DFT results

orthorhombic ordered Si0.5Ge0.125Sn0.375 (#25) by HISS → electronic DOS in a window of about ±0.4 eV centered on the Fermi energy 0.010 states/eV per atom
CdSiN2 (I-42d), (110) surface, 16.9 Å film by r2SCAN meta-GGA → calculated band gap 1.86 eV